Simulation summary

Within DFT (r2SCAN), a Zn atom (neighbours O at 1.90, 1.93 and 1.94 Å; H at 1.76 Å; nearest metal Zn at 2.92 Å; 1.76 Å from the defect) at interstitial H (charge 0; as H on metal; nearest metals Zn at 1.8 Å, Zn at 1.8 Å, In at 2.7 Å, Ga at 2.9 Å and In at 3.1 Å) in low-density a-InGaZnO₄ model with ρ = 4.75 g·cm⁻³ (remark: a learned potential made the glass; the structure isn't a minimum in HSE06; this form is never the stable one in HSE06) is found to have a l = 0 component of the spin population in the atom's PAW augmentation sphere of -0.002 electrons, a p component of the local spin magnetization in the PAW sphere of 0.020 electrons and a d-projected spin population within the atomic PAW sphere of 0.048 electrons.